DFT results

Task: estimate the r2SCANh result for Ag47SbS24 (Amm2).
Answer: calculated band gap Eg 1.16 eV

Q: What does r2SCAN+U give for GdTiSiO₅ (#2)?
A: The G is 72 GPa and the Young's modulus (Y) is 185 GPa.

Task: estimate the r2SCAN result for the (130) surface of NbPtAl (#63).
Answer: work function φ 4.64 eV

Task: estimate the r2SCAN result for Ta₂W₂C₃ (#26).
Answer: G 155 GPa and Young's modulus (Y) 402 GPa

Task: estimate the DD-r2SCANH with spin-orbit coupling result for Zn₃Al₂Sb₂Te₃ (#5).
Answer: smallest vertical gap relative to the band gap Eg, both from DD-r2SCANH 0.00 eV

Q: What does r2SCAN+U give for the (011̄2) surface of Ni₄MnGe₃O₁₂ (#148)?
A: The surface energy per unit area is 1.34 J/m2.

Task: estimate the r2SCAN result for Th₅Be₄Ga₂Ge₂Si₃ (#63).
Answer: mean atomic volume 19.5 Å3/atom

Task: estimate the r2SCAN result for the (118) surface of Sr₃Al₁₀Si₂ (#139).
Answer: surface energy per unit area 0.80 J/m2

Task: estimate the r2SCAN result for the (0001) surface of Ca2PI (R-3m).
Answer: IP 5.17 eV

Task: estimate the r2SCAN result for Cd₂Cr₃IrS₈ (#12).
Answer: density 5.12 g/cm^3, formation energy with respect to competing phases 93 meV atom⁻¹ and cohesion energy 3.92 eV/atom

Q: What does r2SCAN give for Ba₆Ge₁₄Si₉TeO₅₄ (#143)?
A: The calculated band gap Eg is 2.64 eV.

Q: What does HSE06 give for SnGe₂S₃ (#62)?
A: The calculated band gap Eg is 1.19 eV.